Computed values

We ran PET-OMAD-S (machine-learned potential) on SnGe4C (Cm) (remark: without LO-TO splitting) and found that its highest phonon wavenumber at q = 0 (without LO–TO splitting) is 594 cm⁻¹. We ran PET-OMAD-S (machine-learned potential) on AuAsTe (C2/m) (remark: without LO-TO splitting) and found that its highest phonon wavenumber at q = 0 (without LO–TO splitting) is 204 cm⁻¹.